Ga dangling bond back-bonded to three N atoms near the interface of SiO2 on the polar faces of GaN, 0.7 Å into the GaN from interface 1, the Ga face, (0001), of GaN against SiO2, total charge 0, reaction: Ga• + H2S → Ga-SH + H / RPBE (remark: one path at one site in one model; the released atom ends up bonded, not free; not checked against measurements) / initial-state energy on the reaction path, measured from the bare neutral dangling bond and isolated H2S 1.03 eV / final-state energy relative to the isolated neutral dangling bond and gas-phase H2S 1.68 eV